Calculated properties

| Crystal | Symmetry | Case | Theory | Share of the heat-carrying phonons' scattering that is by four-phonon collisions at 300 K by the Boltzmann equation in r2SCAN [%] | Free path beyond which half of the heat is carried at 300 K by the Boltzmann equation in r2SCAN [nm] |
|---|---|---|---|---|---|
| BeP2 | I41/amd | temperature: 300 | r2SCAN+rVV10 | 6.7 | 287.4 |
| ZrSnSe4 | P2/m | temperature: 300 | r2SCAN+rVV10 | 17.0 | 29.1 |
| CuGeAsTe | I2_12_12_1, No. 24 | temperature: 300 | r2SCAN+rVV10 | 10.0 | 111.2 |
| Tb2PbTe (terbium lead telluride) | R-3m, No. 166 | temperature: 300 | DFT (r2SCAN) | 15.3 | 35.0 |
| Y2PbTe (yttrium lead telluride) | P4/mmm, No. 123 | temperature: 300 | r2SCAN+rVV10 | 12.0 | 55.9 |
| La3GaTe2 | C2/m | temperature: 300 | DFT (r2SCAN) | 12.3 | 41.3 |
| TiMoN2 | P63/mmc | temperature: 300 | DFT (r2SCAN) | 2.2 | 106.7 |
| Y2CuSe (yttrium copper selenide) | R-3m, No. 166 | temperature: 300 | r2SCAN+rVV10 | 5.2 | 17.2 |
| Sc2GeSe | I4_1/amd, No. 141 | temperature: 300 | DFT (r2SCAN) | 10.0 | 34.2 |
| dmitryivanovite (CaAl2O4) | - | temperature: 300 | DFT (r2SCAN) | 11.4 | 16.3 |
| Y2GaTe (yttrium gallium telluride) | R-3m, No. 166 | temperature: 300 | DFT (r2SCAN) | 6.5 | 19.2 |
| Mg5VO6 | C2/m | temperature: 300 | DFT (r2SCAN) | 6.6 | 55.8 |